When Fe$_3$Co$_3$Si$_2$(01$\bar{1}$8) surface (R3m) is calculated with r²SCAN, the adsorption energy of H by r2SCAN is -0.86 eV, the adsorption energy of S by r2SCAN is -2.58 eV and the adsorption energy of H less that of S by r2SCAN is 1.72 eV.
When ZrIrSn (P$\bar{6}$2m) is calculated with r²SCAN, the mean surface energy of the equilibrium shape is 1.48 J/m², the share of the equilibrium shape on its main form of face is 61 %, the flatness of the equilibrium shape is 1.2, the elongation of the equilibrium shape is 1, the sphericity of the equilibrium shape is 0.94 and the formation energy of a 5 nm particle is -0.587 eV per atom.
We ran r²SCAN on Be$_{15}$MoO$_{16}$(010) surface (Cm) and found that its surface energy is 0.94 J/m².
We ran r²SCAN on a neutral Al vacancy in YAg4Al2 (I4/mmm) and found that its change of the net moment by a vacancy is 0.00 μB.